Simulation summary

We ran r2SCAN+rVV10 on monoclinic C₈H₂₂I₆N₂Pb (space group P2₁/c, #14) and found that its nearest-neighbour N–H distance is 1.03 Å, its nearest-neighbour H–C distance is 1.09 Å, its nearest-neighbour C–I distance is 2.17 Å, its nearest-neighbour H–I distance is 2.55 Å and its nearest-neighbour Pb–I distance is 3.19 Å.

When tetragonal KICl₄ (space group I4/mcm, #140) is calculated with r2SCAN+rVV10, the nearest-neighbour I–Cl distance is 2.52 Å and the nearest-neighbour K–Cl distance is 3.17 Å.

We ran r2SCAN on Li4ZrIrO6 (space group C2) and found that its nearest-neighbour Ir–O distance is 2.01 Å, its nearest-neighbour Li–O distance is 2.03 Å and its nearest-neighbour Zr–O distance is 2.09 Å.

We ran r2SCAN on tetragonal Ti-Pd-Zn compound Ti₂PdZn₅ (space group I4/mmm, #139) and found that its nearest-neighbour Pd–Zn distance is 2.68 Å, its first-neighbor distance r(Zn–Zn) is 2.68 Å and its nearest-neighbour Ti–Zn distance is 2.73 Å.

When orthorhombic rubidium gold arsenide RbAu₂As (space group Cmcm, #63) is calculated with r2SCAN+rVV10, the nearest-neighbour Au–As distance is 2.44 Å and the nearest-neighbour Rb–Au distance is 3.48 Å.

When BaIrAl3 (space group Pm-3m) is calculated with r2SCAN, the nearest-neighbour Ir–Al distance is 2.42 Å and the nearest-neighbour Ba–Al distance is 3.42 Å.

We ran r2SCAN on tetragonal Sc-Ag-In compound ScAg₂In₄ (space group P4/mmm, #123) and found that its nearest-neighbour Ag–In distance is 2.84 Å and its nearest-neighbour Sc–In distance is 3.02 Å.

When hexagonal Ti₆GeSb₂ (space group P6̄2m, #189) is calculated with r2SCAN, the nearest-neighbour Ti–Ge distance is 2.53 Å and the nearest-neighbour Ti–Sb distance is 2.75 Å.